Calculated properties

Formula & System & Functional & Remark & Result \\
\hline
S substituting for Al at the coincidence interface of Al3Sc(111) with N-terminated wurtzite AlN(000-1) & one solute atom per 1.16 nm², matched at 4:13 surface cells, rotated by 13.9°, AlN strained by 3.2% and 3.2% & r2SCAN meta-GGA & not checked against measurements; an idealized interface, with no sites tried inside the AlN; the solute relaxes over 1 Å off that site & solute segregation energy to the energetically preferred site from a substitutional site in bulk Al$_3$Sc (negative if bound) -2.12 eV \\
W_Al substitutional defect at the Σ3 (112)[1-10] symmetric tilt GB in Al$_3$Sc (L1_2) & solute on the Al site 2.8 Å away from the interface plane, boundary area of 1.64 nm² per solute atom & r2SCAN meta-GGA & not checked against measurements & E$_{seg}$ relative to a substitutional site in bulk Al$_3$Sc (negative if bound) -0.16 eV \\